Simulation summary

crystal & symmetry & case & method & result \\
\hline
InNi2Sn & P4/mmm & on the lattice of PdNi2Sn & LDA (VWN) & density of states within about 0.2 eV of the Fermi energy 0.453 states/eV per atom; mean magnitude of the group velocity on the Fermi surface 5.963 10⁵ m/s; largest atomic spin magnetic moment 0.000 μB \\
InLaSi & Pmmm, #47 & - & DFT (r2SCAN) & density of states within about 0.2 eV of the Fermi energy 0.350 states/eV per atom; direction-averaged ωp 2.937 eV; direction-averaged ρλ 32.98 10⁻¹⁶ Ω m² \\
AsSb4Y5 & I4/mmm, #139 & - & PBEsol+U & density of states within about 0.2 eV of the Fermi energy 0.143 states/eV per atom \\
Zr2CN & R-3m & - & LAK & density of states within about 0.2 eV of the Fermi energy 0.234 states/eV per atom; mean magnitude of the group velocity on the Fermi surface 8.806 10⁵ m/s \\
VRu2 & Immm & +1.6% biaxial strain in the (100) plane, other dimensions held & WC & density of states within about 0.2 eV of the Fermi energy 1.463 states/eV per atom; mean magnitude of the group velocity on the Fermi surface 3.105 10⁵ m/s \\
Au2SbSi & R3m, #160 & in the Au2GaSb lattice & DFT (r2SCAN) & density of states within about 0.2 eV of the Fermi energy 0.452 states/eV per atom; mean magnitude of the group velocity on the Fermi surface 9.088 10⁵ m/s; direction-averaged ωp 7.271 eV; intraband plasma frequency ωp (E ∥ ab) 7.195 eV; c-axis Drude plasma frequency 7.421 eV; direction-averaged ρλ 9.480 10⁻¹⁶ Ω m² \\
TiIrAg2 & P4/mmm & - & DFT (r2SCAN) & density of states within about 0.2 eV of the Fermi energy 0.667 states/eV per atom; mean magnitude of the group velocity on the Fermi surface 3.052 10⁵ m/s; DOS spin polarization near EF 47.12 %; largest atomic spin magnetic moment 0.699 μB; direction-averaged ωp 3.918 eV; intraband plasma frequency ωp (E ∥ ab) 4.325 eV \\
CuGaPt2 & P4/mmm, #123 & - & AM05 & density of states within about 0.2 eV of the Fermi energy 0.193 states/eV per atom; mean magnitude of the group velocity on the Fermi surface 5.673 10⁵ m/s \\
SbSc4Te4 & C2/m, #12 & -3% [001] uniaxial strain, lateral dimensions fixed & DFT (PBEsol) & density of states within about 0.2 eV of the Fermi energy 0.310 states/eV per atom; strain energy 6.340 meV/atom; uniaxial tensile stress (negative in compression) -2.647 GPa \\
BaMgCd & P-6m2 & on the lattice of BaMgAg & SG4 & density of states within about 0.2 eV of the Fermi energy 1.091 states/eV per atom; mean magnitude of the group velocity on the Fermi surface 3.626 10⁵ m/s; direction-averaged ωp 4.174 eV; intraband plasma frequency ωp (E ∥ ab) 4.363 eV; c-axis Drude plasma frequency 3.766 eV; direction-averaged ρλ 15.13 10⁻¹⁶ Ω m² \\
AuGa2Mg4Pt3 & C2, #5 & under biaxial strain of +1% in the (001) plane & optB86b-vdW & density of states within about 0.2 eV of the Fermi energy 0.316 states/eV per atom \\
Sr2Au2ZnSi5 & Amm2 & +1% uniaxial strain along [100], other dimensions held & DFT (PBEsol) & density of states within about 0.2 eV of the Fermi energy 0.364 states/eV per atom; strain energy 0.633 meV/atom; uniaxial tensile stress (negative in compression) 1.094 GPa \\
Ti3S4Se2 & P3m1 & - & SOGGA11 & density of states within about 0.2 eV of the Fermi energy 0.229 states/eV per atom \\
CoMn2Sn & F-43m, #216 & -1.2% uniaxial deformation along [111] & revTPSS & density of states within about 0.2 eV of the Fermi energy 1.060 states/eV per atom; mean magnitude of the group velocity on the Fermi surface 2.453 10⁵ m/s; DOS spin polarization near EF -57.31 %; largest atomic spin magnetic moment 3.388 μB \\
Ga3Ge2ZnZr3 & P-62m, #189 & - & OFR2 & density of states within about 0.2 eV of the Fermi energy 0.560 states/eV per atom \\
Pt & Fm-3m, #225 & - & hybrid DFT (HSE06) & density of states within about 0.2 eV of the Fermi energy 1.414 states/eV per atom; mean magnitude of the group velocity on the Fermi surface 5.026 10⁵ m/s \\